r2SCAN meta-GGA run on TaPtCu (Pnma), (100) surface finished: surface energy σ = 1.9 J/m2
r2SCAN meta-GGA run on orthorhombic magnesium orthosilicate (#65) finished: formation energy = -2.9 eV per atom; vs lab value: Mg2SiO4 (forsterite, Pnma): formation enthalpy -2174.4 kJ/mol (298 K, assessed for consistency with phase equilibria)